[DFT (r2SCAN)] La2PtZn (space group P21/m): CIELAB lightness L* = 78, CIELAB red-green coordinate a* = 3, b* = 12, C* = 12